Simulation summary

formula  space group  case  theory  remark  result  experiment
ScGe3  Cmcm  -  DFT-PBEsol  -  lowest zone-centre optic mode frequency (negative when imaginary) 64.14 cm-1  -
MoPt2-type WPt2  -  Sn atom occupying a Pt lattice site (SnPt), 1 in 18  DFT-PBEsol  -  substitution energy 1.82 eV  -
Al6SO2Se6  Imm2, No. 44  -  DFT (r2SCAN)  -  mean atomic volume 23.5 Å³ per atom  -
RuB  -  (11-20) film, about 7 Å thick, with Co for the outermost Ru  hybrid DFT (HSE06)  -  calculated bandgap energy 0.00 eV  -
hexagonal delafossite ScCuO2  -  -  HISS  -  calculated widest gap in the density of states around E_F 4.324 eV; calculated highest occupied to lowest unoccupied eigenvalue gap 4.324 eV  ScCuO2 (phase not stated): optical gap = 3.3 eV
Pd5Au2Zn2(1 0 0) surface  C2/m, No. 12  11.2 Å film  vdW-DF3-opt1  doubtful: it includes the strain energy of another functional's geometry  specific surface energy 1.68 J/m^2  -
2H-TaSe2  P63/mmc  Sn substituting for Se, 1 in 16  SevenNet-l3i5 (machine-learned potential)  doubtful: it includes the strain energy of another functional's geometry  substitution energy 2.13 eV  -
KAuBr6  P-1, No. 2  Sr atom occupying a K lattice site (SrK), 1 in 4  vdW-DF  doubtful: it includes the strain energy of another functional's geometry  substitution energy -2.20 eV  -
MnNiN2(1 1 0) surface  I-42d, No. 122  7.5 Å film  HSEsol  -  vacuum work function 5.21 eV  -
TaNi2AlGe2  I4mm, No. 107  -  hybrid DFT (HSE06)  -  mean atomic volume 13.5 Å³ per atom  -
Ge2Si3C3  Pm  neutral Si-on-Ge antisite (site 2 of 2), 32-atom cell, from the pure elements  r2SCAN+SOC  doubtful: it includes the strain energy of another functional's geometry  E_f -0.33 eV  -
ScHf2Zn9  C2/m  -  N12  -  DOS within ~0.4 eV of E_F 0.650 states/eV per atom  -